According to PBEsol+D3(BJ), a neutral V_N center (next to 1 Ge and 2 Si) in ordered Ge0.5Si2.5N4 (I-4, no. 82) (28-atom supercell) has a total magnetic moment per cell of 0.999 μ_B and a maximum site-projected spin moment of 0.159 μ_B.

According to rev-vdW-DF2, a Te_S center in TaWSSe3 (P3m1, no. 156) (1 out of 4) has a lattice constant a of 3.365 Å, a c-axis lattice parameter of 13.03 Å, a ⟨d⟩ from the doped site to its 3 NNs of 2.791 Å and a volume change per atom of 3.121 %.

At the RPBE level, a neutral V_Ge center (site 4 of 6) in Sn5SiGe6 (P3m1, no. 156) (36-atom supercell) shows a total magnetic moment per cell of 0.005 μ_B and a maximum site-projected spin moment of 0.000 μ_B.

According to r2SCAN, a neutral Ta_Nb center (site 2 of 2) in ordered Ta0.5Nb0.5N (Cm, no. 8) (24-atom supercell) has a mean outward relaxation of the nearest neighbours around the defect of -0.013 Å and a largest host-atom relaxation distance of 0.014 Å.

At the PBE+D3(BJ) level, a Te_Br center in palladium bromide (PdBr2) (C2/c, no. 15) (x_Te = 4.17%) shows a total magnetic moment per cell of 1 μ_B and a maximum site-projected spin moment of 0.310 μ_B.

According to r2SCAN, lithium scandium indium oxide (Li2ScInO4) (I-4m2, no. 119) has a C13 of 80.00 GPa, a C33 of 94.20 GPa, a C44 of 85.24 GPa, a Poisson's ratio (Hill) of 0.251, a polycrystalline longitudinal sound velocity of 6.606 km s⁻¹ and a transverse sound velocity v_t of the polycrystalline aggregate of 3.807 km s⁻¹.

At the PBE level, a neutral Li interstitial in Cu2InGaO4 (P-3m1) (32-atom cell, from the pure elements) shows an E_form of -0.1 eV.

At the PBEsol level, scandium aluminum oxide (ScAl3O6) (Cm, no. 8) shows a directionally averaged hole effective mass (harmonic mean) of 2.152 mₑ.

According to PBE, the (11-20) facet of ordered In0.4Al0.6As0.2Sb0.8 (R3m, no. 160) (6.7 Å slab) has an ionization potential (IP) of 4.9 eV.

At the optB88-vdW level, a Sn_Al center (next to 8 Al, 2 Ta and 2 Ti) in intermetallic TiTaAl6 (P4/mmm, no. 123) (1 out of 24) (remark: doubtful: it includes the strain energy of another functional's geometry) shows a ΔE_sub of 1.2 eV.

At the PBE level, MnP-type NiSi (Pnma, no. 62) shows a DOS near E_F (about ±0.2 eV) of 0.288 states/eV per atom.

According to optB88-vdW, a two-dimensional crystal of 1T-TiSe2 (1 monolayer) has a DOS near E_F (about ±0.2 eV) of 0.282 states/eV per atom.